Simulation summary

compound  symmetry  system  theory  remark  result
diamond (C)  -  Ru on a lattice site (RuC), N↑ − N↓ equivalent to 0 μB at q = 0 and 1 μB at q = -1  HISS  this method missed its lab check  transition level above valence band (0/-1) 5.35 eV; transition level below conduction band (0/-1) 0.67 eV
monolayer puckered GeS (free-standing) containing C_S  -  -  dielectric-dependent range-separated hybrid r2SCAN  the defect holds the carrier little better than the perfect sheet does; such values missed their lab check  transition level above valence band (-1/-2) 3.07 eV; transition level below conduction band (-1/-2) 0.39 eV; transition level relative to the vacuum level (-1/-2) -3.07 eV
extra gallium atom in CH2-bridged organosilicate glass (SiCOH) with a CH2 bridge fraction of 0.25  -  energetically preferred site of each cell, arithmetic mean over cells  DD-PBE0 on r2SCAN geometries  not checked against measurements; the glass is a bond-switching model  transition level above valence band (+3/+1) 1.62 eV; transition level above valence band (+1/0) 5.59 eV
an extra In atom in amorphous Si2N2O  -  mean over cells' lowest sites  DD-PBE0 on r2SCAN geometries  not checked against measurements; a learned potential made the glass; the guest binds to a flaw of the glass in some cells  transition level above valence band (+3/+2) 0.91 eV; transition level above valence band (+2/+1) 1.17 eV
zinc-blende SiGe  F-43m  interstitial Cu, an ordered alloy, in its lowest form at each charge  DFT (r2SCAN)  not checked against measurements  transition level above valence band (+1/0) 0.57 eV; pressure coefficient of the transition level's height above the valence band (+1/0) -3 meV/GPa; pressure coefficient of the transition level's depth below the conduction band (+1/0) -15 meV/GPa
4H-SiC  P63mc  C on Si's site next to interstitial H, on the hexagonal site of Si, net spin 0 μB at charge +1 and 1 μB at charge 0, in a metastable form at charge +1  hybrid DFT (HSE06)  -  transition level above valence band (+1/0) 1.44 eV; transition level below conduction band (+1/0) 1.70 eV
monoclinic HfO2  P21/c  Te substitutional on O (TeO), at the O site with 4 Hf neighbors (average distance 2.20 Å), spin moment 1 μB in the +5 charge state and 0 μB in the +4 charge state, with the +4 charge state in a metastable structure  DD-r2SCAN  it has rearranged away from the named sites; one charge is never the lowest (negative U); an unsure charge correction  transition level above valence band (+5/+4) 1.57 eV; transition level below conduction band (+5/+4) 5.01 eV
cubic BAs  F-43m  P on B's site  r2SCAN with HSE06 band edges  -  transition level above valence band (+2/+1) 0.90 eV; transition level below conduction band (+2/+1) 0.93 eV; transition level above valence band (+1/0) 1.36 eV; transition level below conduction band (+1/0) 0.47 eV
2H-AlN  -  Ge substitutional on Al (GeAl)  DD-RSH-CAM  this method missed its lab check  transition level above valence band (+1/-1) 5.43 eV; transition level below conduction band (+1/-1) 0.96 eV
As2Se3  C2/m  Zn interstitial (Zn(i))  hybrid DFT (HSE06)  a lower state may be missing; this method missed its lab check  transition level above valence band (+2/0) 0.47 eV; transition level below conduction band (+2/0) 0.55 eV
InAl7N8  Cm  Y substitutional on In (YIn), chemically ordered alloy  hybrid DFT (HSE06)  the host's gap may be too narrow  transition level above valence band (+1/0) 0.28 eV; transition level below conduction band (+1/0) 4.27 eV
Br on Se's site in free-standing monolayer InSe  -  -  r2SCAN+rVV10  depends on the cell's size; such values missed their lab check  transition level above valence band (0/-1) 1.72 eV; transition level below conduction band (0/-1) 0.35 eV; transition level relative to the vacuum level (0/-1) -4.55 eV
alpha-Si3N4  -  Ce substitutional on Si (CeSi), 6c site, 4-fold coordinated by nitrogen, average site–N distance 1.74 Å  DD-RSH-CAM  less sure for a partly filled d or f shell; a charge may not be stable; the carriers may be the host's own; not checked against measurements  transition level above valence band (-2/-3) 6.91 eV; transition level below conduction band (-2/-3) 0.34 eV; transition level above valence band (-3/-4) 7.11 eV; transition level below conduction band (-3/-4) 0.14 eV
substitutional defect Ni_Mo in an unsupported 2H-MoS2 sheet one monolayer thick  -  -  hybrid DFT (HSE06)  such values missed their lab check  transition level above valence band (-1/-2) 2.58 eV; transition level below conduction band (-1/-2) -0.35 eV; transition level relative to the vacuum level (-1/-2) -3.80 eV
vacancy on an inner site of S in free-standing monolayer TiS3  -  -  rev-vdW-DF2  such values missed their lab check  transition level above valence band (+2/+1) -0.60 eV; transition level below conduction band (+2/+1) 0.90 eV; transition level relative to the vacuum level (+2/+1) -6.18 eV
hexagonal GaN  -  Ge substitutional on N (GeN), spin magnetic moments of 0 and 1 μB in charge states +5 and +4, respectively, metastable in charge state +5  DFT (r2SCAN)  it has rearranged away from the named sites; the same atoms are lower as another defect; one charge is never the lowest (negative U); an unsure charge correction; one charge would lose its carrier to a band; this method missed its lab check  transition level above valence band (+5/+4) -0.61 eV; transition level below conduction band (+5/+4) 2.97 eV